Computed values

r2SCAN+rVV10 predicts that a (100)-oriented surface of NiAgO<sub>2</sub> (C2/m) (10.4 Å thick film) (remark: doubtful: it includes the strain energy of another functional's geometry) has a surface energy γ of 0.24 J m⁻².
HSE06 predicts that a (100)-oriented surface of orthorhombic gersdorffite (NiAsS) (8.4 Å thick film) has an average DOS within approximately ±0.2 eV of the Fermi level of 0.322 states/eV per atom.
PBEsol+D3(BJ) gives a (100)-oriented surface of Ga<sub>5</sub>P<sub>2</sub>As<sub>2</sub>Sb (C2) (8.9 Å thick film) (remark: doubtful: it includes the strain energy of another functional's geometry) a surface energy γ of 1.24 J m⁻².
PBEsol predicts that Li substituting for Ti in B2 TiCo (Pm-3m) (1 in 16) has a substitution energy E<sub>sub</sub> of 0.75 eV.